Calculated properties

| Compound | Symmetry | System | Method | Remark | Surface formation energy [J/m²] |
|---|---|---|---|---|---|
| CaRhSiN | P4/nmm | (100) surface, 3.9 Å film | MACE-MPA-0 (machine-learned potential) | - | 1.21 |
| WV2IrO8 | Imm2, No. 44 | (010) surface, slab thickness = 9.9 Å | MACE-MPA-0 (machine-learned potential) | - | 0.83 |
| WRu3Si2 | P4/mmm, No. 123 | (110) surface, slab thickness = 8.1 Å | DFT (PBEsol) | - | 2.56 |
| RbMoPO5Cl | P4/nmm | (100) surface, 6.5 Å film | MACE-MPA-0 (machine-learned potential) | - | 0.27 |
| ZrCuSi2 | P4/nmm, No. 129 | (100) surface, slab thickness = 3.7 Å | r2SCAN meta-GGA | doubtful: it includes the strain energy of another functional's geometry | 1.76 |
| TiIrAl2 | I-4m2, No. 119 | (100) surface, slab thickness = 7.8 Å | MS-B86bl | doubtful: it includes the strain energy of another functional's geometry | 1.87 |
| Rh4Pd | Immm, No. 71 | (001) surface, slab thickness = 20.2 Å | vdW-DF3-opt1 | doubtful: it includes the strain energy of another functional's geometry | 2.89 |
| Y2NiZn | P4/mmm, No. 123 | (110) surface, slab thickness = 4.8 Å | DFT-LDA | doubtful: it includes the strain energy of another functional's geometry | 1.20 |
| Ti5Ru6Al | Immm, No. 71 | (001) surface, slab thickness = 19.3 Å | DFT (PBEsol) | - | 2.94 |
| Pt3Cu4 | C2/m, No. 12 | (100) surface, slab thickness = 15.6 Å | PET-OMAD-S (machine-learned potential) | - | 1.83 |
| BaCdO2 | Pnma, No. 62 | (001) surface, slab thickness = 6.0 Å | SevenNet-l3i5 (machine-learned potential) | - | 0.61 |
| NiAs-type CoS | - | (10-10) surface, slab thickness = 14.3 Å | DFT (PBEsol) | - | 0.66 |